Within r2SCAN+rVV10, C7H9NO [Pc] is found to have an average QTAIM atomic volume of C of 10.1 Å^3, an average QTAIM atomic volume of H of 5.4 Å^3, an average QTAIM atomic volume of O of 15.8 Å^3 and an average QTAIM atomic volume of N of 14.9 Å^3. Within r2SCAN+rVV10, ScSiTe3 [P-31m] is found to have an average QTAIM atomic volume of Sc of 12.1 Å^3, an average QTAIM atomic volume of Si of 15.9 Å^3 and an average QTAIM atomic volume of Te of 41.7 Å^3. Within r2SCAN, α'-O4SiSr2 [Pnma] is found to have an average QTAIM atomic volume of Sr of 16.4 Å^3, an average QTAIM atomic volume of Si of 2.7 Å^3 and an average QTAIM atomic volume of O of 15.4 Å^3. Within r2SCAN+rVV10, Cr2Cs4S5 [P-1] is found to have an average QTAIM atomic volume of Cs of 37.7 Å^3, an average QTAIM atomic volume of Cr of 11.8 Å^3 and an average QTAIM atomic volume of S of 34.8 Å^3. FeLiN [Pnma] was studied in r2SCAN, where its average QTAIM atomic volume of Li equals 3.4 Å^3, its average QTAIM atomic volume of Fe equals 15.3 Å^3 and its average QTAIM atomic volume of N equals 15.0 Å^3. Within r2SCAN, Co5InY12 [Immm] is found to have an average QTAIM atomic volume of Y of 20.6 Å^3, an average QTAIM atomic volume of Co of 28.3 Å^3 and an average QTAIM atomic volume of In of 46.7 Å^3. Within r2SCAN, TiZn16 [Cmcm] is found to have an average QTAIM atomic volume of Ti of 11.2 Å^3 and an average QTAIM atomic volume of Zn of 14.7 Å^3. MnNa6Te4 [P6_3mc] was studied in r2SCAN+rVV10, where its average QTAIM atomic volume of Na equals 10.9 Å^3, its average QTAIM atomic volume of Mn equals 16.2 Å^3 and its average QTAIM atomic volume of Te equals 60.5 Å^3. GeSU [P4/nmm] was studied in r2SCAN, where its average QTAIM atomic volume of U equals 19.9 Å^3, its average QTAIM atomic volume of Ge equals 21.1 Å^3 and its average QTAIM atomic volume of S equals 22.4 Å^3. Sr2BiSb2 [Immm] was studied in r2SCAN+rVV10, where its average QTAIM atomic volume of Sr equals 21.0 Å^3, its average QTAIM atomic volume of Bi equals 38.9 Å^3 and its average QTAIM atomic volume of Sb equals 42.5 Å^3. RbH2PO3Se [Cm] was studied in r2SCAN, where its average QTAIM atomic volume of Rb equals 26.9 Å^3, its average QTAIM atomic volume of H equals 1.3 Å^3, its average QTAIM atomic volume of P equals 6.3 Å^3, its average QTAIM atomic volume of O equals 17.5 Å^3 and its average QTAIM atomic volume of Se equals 39.8 Å^3. Within r2SCAN+U, F18Mn7 [P-1] is found to have an average QTAIM atomic volume of Mn of 8.8 Å^3 and an average QTAIM atomic volume of F of 15.1 Å^3.